## sodium copper manganese selenide (NaCuMnSe2) (Cm, No. 8), (001)-plane biaxial strain: -0.8%
r2SCAN results
electron effective mass: 0.21 m₀

## WMoAs2Br2 (P3m1, No. 156), +2% biaxial strain in (0001), no Poisson relaxation
vdW-DF results
electron effective mass: 0.62 m₀

## K4WO5 (I4), +2% biaxial strain in the (110) plane
LDA results
electron effective mass: 0.65 m₀

## NbSe2Cl2, sheet, uniaxial strain of +2% in the sheet plane, transverse to the shortest primitive vector, no Poisson relaxation
GLLB-SC results
electron effective mass: 1.45 m₀

## La2ZnPtO6 (C2/m)
r2SCAN results
remark: doubtful
electron effective mass: 1.29 m₀

## Ag4Cd2SnGeS8 (Pm, No. 6), at p = 1.5 GPa
SCAN results
electron effective mass: 0.15 m₀

## La2SiBr2 (P-3m1, No. 164)
r2SCAN+D3(BJ) results
electron effective mass: 0.35 m₀

## As4Se2S3 (C2/c, No. 15), -3.6% strain along the [100] axis, no transverse cell relaxation
r2SCAN+rVV10 results
electron effective mass: 0.53 m₀

## Ag5FCl4 (I4/mmm, No. 139)
WC results
electron effective mass: 0.29 m₀

## lead tin telluride (Pb3SnTe4) (C2/m, No. 12), (001)-plane biaxial strain: +1%
PBEsol results
electron effective mass: 0.12 m₀

## magnesium zinc telluride (MgZn6Te7) (R3m, No. 160), (11-20)-plane biaxial strain: +0.75%
PBEsol results
electron effective mass: 0.09 m₀

## tantalum niobium oxide (Ta3NbO10) (Cm, No. 8), at p = 8 GPa
GLLB-SC results
remark: doubtful: the cell's symmetry or starting geometry may have kept it from a lower structure
electron effective mass: 1.41 m₀

## rocksaline MgMoN2, uniaxial strain ε = -0.5% along [11-20]
LDA results
electron effective mass: 0.59 m₀

## indium gallium tungsten oxide (InGaWO6) (P-31c, No. 163)
PBEsol results
electron effective mass: 1.27 m₀

## C5FeS5 (C2/c, No. 15)
HSE06 results
electron effective mass: 2.84 m₀

## CaSbTe3 (R-3)
r2SCAN+D3(BJ) results
electron effective mass: 0.50 m₀